Computed values

InAuCa2 (#123) by DFT (PBEsol) -> density of electronic states g(E) within roughly 0.2 eV on either side of the Fermi level 0.583 states/eV per atom
Pb4CdSSe4 (#119) by r2SCAN meta-GGA -> lowest q = 0 optical phonon frequency ν_opt (minus sign if imaginary) -39.38 cm⁻¹